LDA+U run on ZnNi2V2O8 in Cmce (remark: doubtful: it includes the strain energy of another functional's geometry) finished: ΔE_mix vs. Cmce Zn3V2O8 and Cmce Ni3V2O8 = 1.114 meV atom⁻¹